{"compound": "Ba4SiGeS4Se4", "space_group": "Pm", "method": "DFT (r2SCAN)", "static k value": 11.6}
{"compound": "Mo₅N₃W", "space_group": "P3m1", "method": "MACE-MPA-0 (machine-learned potential)", "average volume per atom [Å³ per atom]": 11.9}
{"compound": "Al₃O₆Y", "space_group": "R3", "method": "HISS", "computed energy band gap [eV]": 8.13}
{"compound": "Au₈F₆S", "space_group": "R3̄", "method": "DFT-PBEsol", "remark": "without LO-TO splitting", "maximum zone-center phonon frequency (no LO-TO splitting) [1/cm]": 398}
{"compound": "Pd9Ag2Au", "space_group": "P-3m1", "method": "DFT-PBEsol", "average volume per atom [Å³ per atom]": 15.0}
{"compound": "BIn₂P₃", "space_group": "I4̄m2", "method": "hybrid DFT (HSE06)", "computed direct gap Eg,dir [eV]": 1.090}
{"compound": "As₄Ba₃In₂", "space_group": "C2/m", "method": "DFT (LDA)", "average volume per atom [Å³ per atom]": 29.7}
{"compound": "tin ditelluride (SnTe₂)", "space_group": "P2₁/c", "method": "rVV10", "average DOS within approximately ±0.4 eV of the Fermi level [states/eV per atom]": 0.306}